DFT results

r2SCAN meta-GGA run on amorphous In-Zn oxide (In:Zn = 5:1), In atom (with a share of the trapped electrons; neighbours O at 2.13, 2.27, 2.31, 2.34 and 2.49 Å; nearest metal Zn at 2.78 Å; 1.79 Å from the defect) at an O vacancy with one H 2.3 Å away (charge -1; as H on metal; the missing O was bonded to 1 In and 2 Zn; the metals nearest to the vacant site are Zn at 1.5 Å, Zn at 1.6 Å, In at 1.8 Å, In at 3.0 Å and In at 3.7 Å) (remark: not checked against measurements; a learned potential made the glass; it may ionize in a larger cell; metals trap two of the electrons, and in HSE06 such forms are almost never as stable as charge +1; without the cell's charged background, about 0.2 eV higher per unit of positive charge; with the core hole its sign may differ) finished: initial-state In 1s binding-energy shift (relative to its element's mean in the defect-free film) = 0.24 eV, initial-state In 1s binding-energy shift (relative to the same atom without the defect) = 0.50 eV
r2SCAN meta-GGA run on amorphous In-Ga mixed oxide with a molar In-to-Ga ratio of 2:1, In atom (bonded to 5 O; to 6 O without the defect; 2.44 Å from the defect) at an O vacancy (charge 0; the missing O was bonded to 4 In; nearest metals In at 1.7 Å, In at 1.9 Å, In at 2.3 Å, In at 2.4 Å and Ga at 3.5 Å) (remark: not checked against measurements; a learned potential made the glass; it may ionize in a larger cell; with the core hole its sign may differ) finished: initial-state In 1s binding-energy shift (relative to its element's mean in the defect-free film) = 0.06 eV, initial-state In 1s binding-energy shift (relative to the same atom without the defect) = 0.12 eV
r2SCAN meta-GGA run on In-Ga-Zn oxide (amorphous, 10:1:1 metal atomic ratio), In atom (bonded to 5 O; to 6 O without the defect; 2.77 Å from the defect) at an O vacancy (charge +2; the missing O was bonded to 3 In and 1 Ga; nearest metals Ga at 2.2 Å, In at 2.3 Å, In at 2.8 Å and Ga at 3.9 Å) (remark: not checked against measurements; a learned potential made the glass; includes a lasting rearrangement of the glass; without the cell's charged background, about 0.2 eV higher per unit of positive charge; with the core hole its sign may differ) finished: initial-state In 1s binding-energy shift (relative to its element's mean in the defect-free film) = 0.02 eV, initial-state In 1s binding-energy shift (relative to the same atom without the defect) = -0.19 eV
r2SCAN meta-GGA run on In-Ga-Zn oxide (amorphous, 3:1:1 metal atomic ratio), In atom (bonded to 6 O; 2.57 Å from the defect) at interstitial H (charge +1; as a hydroxyl; nearest metals In at 2.6 Å, In at 2.6 Å, In at 2.6 Å, Ga at 2.7 Å and In at 2.8 Å) (remark: not checked against measurements; a learned potential made the glass; includes a lasting rearrangement of the glass; without the cell's charged background, about 0.2 eV higher per unit of positive charge; with the core hole its sign may differ) finished: initial-state In 1s binding-energy shift (relative to its element's mean in the defect-free film) = -0.12 eV, initial-state In 1s binding-energy shift (relative to the same atom without the defect) = 0.11 eV
r2SCAN meta-GGA run on amorphous In-Zn mixed oxide with a molar In-to-Zn ratio of 1:3, In atom (bonded to 6 O; 3.74 Å from the defect) at an O vacancy with one H 4.1 Å away (charge -1; as H on metal; the missing O was bonded to 1 In and 3 Zn; the metals nearest to the vacant site are In at 1.4 Å, Zn at 1.8 Å, Zn at 2.1 Å, Zn at 2.7 Å and Zn at 3.3 Å) (remark: not checked against measurements; a learned potential made the glass; it may ionize in a larger cell; metals trap two of the electrons, and in HSE06 such forms are almost never as stable as charge +1; without the cell's charged background, about 0.2 eV higher per unit of positive charge; with the core hole its sign may differ) finished: initial-state In 1s binding-energy shift (relative to its element's mean in the defect-free film) = 0.00 eV, initial-state In 1s binding-energy shift (relative to the same atom without the defect) = 0.14 eV
r2SCAN meta-GGA run on amorphous In-Zn mixed oxide with a molar In-to-Zn ratio of 2:1, In atom (with a share of the trapped electrons; neighbours O at 2.21, 2.22, 2.25 and 2.36 Å; nearest metal Zn at 2.72 Å; 1.84 Å from the defect) at an O vacancy with one H 3.8 Å away (charge -1; as H on metal; the missing O was bonded to 3 In and 1 Zn; the metals nearest to the vacant site are Zn at 1.8 Å, In at 1.8 Å, In at 2.2 Å, Zn at 2.9 Å and In at 3.2 Å) (remark: not checked against measurements; a learned potential made the glass; it may ionize in a larger cell; metals trap two of the electrons, and in HSE06 such forms are almost never as stable as charge +1; without the cell's charged background, about 0.2 eV higher per unit of positive charge; with the core hole its sign may differ) finished: initial-state In 1s binding-energy shift (relative to its element's mean in the defect-free film) = 0.42 eV, initial-state In 1s binding-energy shift (relative to the same atom without the defect) = 0.13 eV
r2SCAN meta-GGA run on amorphous In-Ga oxide (In:Ga = 1:1), In atom (bonded to 5 O; 2.80 Å from the defect) at an O vacancy (charge +2; the missing O was bonded to 3 In and 1 Ga; nearest metals In at 2.3 Å, Ga at 2.4 Å, In at 2.6 Å, In at 2.8 Å and In at 3.8 Å) (remark: not checked against measurements; a learned potential made the glass; without the cell's charged background, about 0.2 eV higher per unit of positive charge; with the core hole its sign may differ) finished: initial-state In 1s binding-energy shift (relative to its element's mean in the defect-free film) = 0.53 eV, initial-state In 1s binding-energy shift (relative to the same atom without the defect) = 0.29 eV
r2SCAN meta-GGA run on In-Ga-Zn oxide (amorphous, 5:1:3 metal atomic ratio), In atom (bonded to 5 O; 2.07 Å from the defect) at an O vacancy with one H 3.7 Å away (charge +1; as H on metal; the missing O was bonded to 3 In and 1 Zn; the metals nearest to the vacant site are Zn at 1.6 Å, In at 2.1 Å, In at 2.6 Å, Zn at 3.0 Å and In at 3.0 Å) (remark: not checked against measurements; a learned potential made the glass; without the cell's charged background, about 0.2 eV higher per unit of positive charge; with the core hole its sign may differ) finished: initial-state In 1s binding-energy shift (relative to its element's mean in the defect-free film) = 0.09 eV, initial-state In 1s binding-energy shift (relative to the same atom without the defect) = 0.21 eV